Q: What does PBE0-D3(BJ)//ωB97X-D3(BJ) give for the gas-phase reaction TiCl4 + PH3 → Ti(PH2)Cl3 + HCl (remark: the same calculation in ωB97M-V missed its lab check on activation energies)?
A: The singlet TS enthalpy relative to isolated reactants (T = 298 K) is 131.5 kJ/mol.

Q: What does PW6B95-D3(BJ)//ωB97X-D3(BJ) give for the gas-phase reaction Zn(C2H5)2 + H2O2 → Zn(C2H5)(OOH) + C2H6 (remark: the same calculation in ωB97M-V missed its lab check on activation energies)?
A: The singlet TS enthalpy relative to isolated reactants (T = 298 K) is 51.6 kJ/mol.

Q: What does ωB97M-V//ωB97X-D3(BJ) give for the gas-phase abstraction Ru(acac)2(CO)2 + CH3 → Ru(CH3C(O)CHC(CH2)O)(acac)(CO)2 + CH4 (acac: acetylacetonate) (remark: this method missed its lab check on activation energies)?
A: The doublet TS enthalpy relative to isolated reactants (T = 298 K) is 37.2 kJ/mol.

Task: estimate the PBE0-D3(BJ)//ωB97X-D3(BJ) result for the gas-phase ligand exchange via proton transfer In(CH3)3 + HN(CH3)2 → In(N(CH3)2)(CH3)2 + CH4 (remark: the same calculation in ωB97M-V missed its lab check on activation energies).
Answer: singlet TS enthalpy relative to isolated reactants (T = 298 K) 48.9 kJ/mol

Q: What does PBE0-D3(BJ)//ωB97X-D3(BJ) give for the reaction RuOF4 + (CH3)3CNH2 → RuO((CH3)3CNH)F3 + HF in the gas phase (remark: the same calculation in ωB97M-V missed its lab check on activation energies)?
A: The singlet TS enthalpy relative to isolated reactants (T = 298 K) is -55.7 kJ/mol.

Q: What does r2SCAN-D4//ωB97X-D3(BJ) give for the gas-phase abstraction MoH2(EtCp)2 + CH3 → MoH2(cyclo[C(CHCH3)CHCHCHCH])(EtCp) + CH4 (remark: the same calculation in ωB97M-V missed its lab check on activation energies)?
A: The doublet TS enthalpy relative to isolated reactants (T = 298 K) is 21.6 kJ/mol.

Task: estimate the PW6B95-D3(BJ)//ωB97X-D3(BJ) result for Ru(cymene)(chd) + CH3 → Ru(cyclo[C(CH(CH2)(CH3))CHCHC(CH3)CHCH])(chd) + CH4 in the gas phase (chd: 1,3-cyclohexadiene, cymene: p-cymene) (remark: the same calculation in ωB97M-V missed its lab check on activation energies).
Answer: doublet TS enthalpy relative to isolated reactants (T = 298 K) 44.4 kJ/mol

Q: What does CCSD(T)//ωB97X-D3(BJ) give for the gas-phase reaction SiH3OCH3 + H2 → SiH4 + CH3OH (remark: the same calculation in ωB97M-V missed its lab check on activation energies)?
A: The singlet TS enthalpy relative to isolated reactants (T = 298 K) is 219.9 kJ/mol.